When WIr₃Co₂ in No. 12 (uniaxial strain ∥ [001]: -0.75%) is calculated with DFT-PBEsol, the cell length a is 8.715 angstrom, the b-axis length is 2.684 angstrom, the c lattice constant is 7.418 angstrom, the ρ is 18.45 g/cm^3, the average nearest-neighbour interatomic distance is 2.608 angstrom and the minimum first-shell distance around Ir is 2.592 angstrom. When SiAl₂C in No. 166 is calculated with MACE-MPA-0 (machine-learned potential), the elastic modulus C44 is 7.87 GPa and the polycrystalline Poisson's ratio ν (Hill average) is 0.361. We ran DFT-r2SCAN on gamma-Ba₄Ta₂O₉ in No. 176 (under uniaxial strain of +2.4% in the [11̄00] direction, other dimensions fixed) and found that its average nearest-neighbour interatomic distance is 2.159 angstrom, its minimum first-shell distance around Ta is 1.896 angstrom and its maximum distance from Ta to its first-shell neighbors is 1.900 angstrom. We ran DFT-PBEsol on Ti₆NbAl₅ in No. 65 and found that its volume is 16.0 Å3/atom. When Ti₂Fe₂Rh₂InAl in No. 115 is calculated with BEEF-vdW, the volume is 14.2 Å3/atom. We ran N12 on Zr₂WAg in No. 123 and found that its density of electronic states g(E) within roughly 0.2 eV on either side of the Fermi level is 0.914 states/eV per atom and its avg. Fermi velocity v_F is 3.642 10⁵ m/s. When Ag₂InF₅ in No. 63 ((010)-plane biaxial strain: +1%) is calculated with evGW0@r2SCAN, the computed bandgap is 4.36 eV. We ran rVV10 on C₇H₈N₄Te in No. 4 (remark: doubtful: the cell isn't fully relaxed) and found that its computed bandgap is 1.38 eV.